Crystal, Case, Functional, Remark, "Overall activation energy (maximum energy increase from any state to any later state, including desorption) [eV]"
non-crystalline SiO2 bearing 4.1 surface OH groups per nm², "reaction O-H* + SiH3(NiPr2) → O-SiH2(NiPr2)* + H2 (first ligand exchange), simulation cell of area 1.45 nm²", rev-vdW-DF2//r²SCAN+rVV10, r2SCAN+rVV10 missed its lab check on barriers; includes a rearrangement after desorption; one patch of a glass that a learned potential made, 1.53